Calculations on Zr3BeB5 in P-62m with r2SCAN yield a cell volume per atom of 10.7 Å^3/atom.